Calculated properties

formula & space group & method & change in cohesive energy on going from DFT to auxiliary-field QMC [eV atom⁻¹] \\
\hline
Al1 C1 O1 Sc1 & P63mc, no. 186 & AFQMC on cohesion (against r²SCAN) & -0.07 \\